Calculated properties

Compound & Case & Method & Remark & Result \\
\hline
O vacancy holding one H in amorphous In-Zn oxide (In:Zn = 1:3) & mean over 4 sites with 2 In + 2 Zn around the site & HSE06 & a learned potential made the glass; not checked against measurements; leaves out levels buried in the valence band; some of its traps are shallow in r2SCAN, and may ionise in a larger cell & filled Kohn-Sham defect level relative to the conduction band minimum (charge -1) -0.45 eV \\
a-In-Mg-O (In:Mg = 5:1) containing an H_i defect & mean over sites & HISS & a learned potential made the glass; not checked against measurements; leaves out levels buried in the valence band, so may be too shallow; some of its traps are shallow in r2SCAN, and may ionise in a larger cell & filled Kohn-Sham defect level relative to the conduction band minimum (charge -1, as a hydroxyl beside two trapped electrons) -1.15 eV \\
an O vacancy in amorphous Ga-Sn oxide (Ga:Sn = 1:1) & mean over sites & HSE06 & a learned potential made the glass; probably too shallow; leaves out levels buried in the valence band, so may be too shallow; some of its traps are shallow in r2SCAN, and may ionise in a larger cell & filled Kohn-Sham defect level relative to the conduction band minimum (charge 0) -1.69 eV \\